Calculated properties

The (100) face of columbite-type tin dioxide (9.6 Å film) was studied in MACE-MPA-0+D3(BJ) (machine-learned potential), where its surface energy equals 1.95 J/m2.

Within PET-OMat-S (machine-learned potential), the (010) face of ordered InAs0.5Sb0.5 in Cm (11.4 Å film) is found to have a surface energy of 0.23 J/m2.

Within PET-MAD-S 1.6 (machine-learned potential), the (11-20) face of ordered In0.5Ga0.5Sb in P3m1 (9.1 Å film) is found to have a surface energy of 0.42 J/m2.

Within LDA, the (111) face of γ-nickel (5.9 Å film) is found to have a surface energy of 2.52 J/m2. In the lab, Ni (Fm-3m) shows a mean surface energy of 1.73 J/m².

Within PET-OMAD-S (machine-learned potential), the (0001) face of bismuth-I (11.6 Å film) is found to have a surface energy of 0.27 J/m2. In the lab, Bi (phase not stated) shows a mean surface energy of 0.501 J/m² (509 to 518 K).

Within PET-MAD-S 1.6 (machine-learned potential), the (11-20) surface of Zn5SeTe4 in R3m (6.4 Å film) is found to have a surface energy of 0.37 J/m2.

The (010) face of Si2GeN4 in P21/m (7.4 Å film) was studied in PET-MAD-S 1.6 (machine-learned potential), where its surface energy equals 2.74 J/m2.

The (100) surface of Sr4As2O in I4/mmm (7.2 Å film) was studied in PBEsol, where its surface energy equals 0.85 J/m2.

The (010) face of WMoC in Pna21 (12.2 Å film) was studied in r²SCAN (remark: doubtful: it includes the strain energy of another functional's geometry), where its surface energy equals 3.12 J/m2.

The (11-20) face of AuCuSnBi in P3m1 (4.4 Å film) was studied in r²SCAN (remark: doubtful: it includes the strain energy of another functional's geometry), where its surface energy equals 0.50 J/m2.

Within PET-OMat-S (machine-learned potential), the (001) surface of PdP2 in C2/c (7.5 Å film) is found to have a surface energy of 1.37 J/m2.

Within PBEsol, the (110) face of rock-salt lithium chloride in Fm-3m (10.7 Å film) is found to have a surface energy of 0.37 J/m2.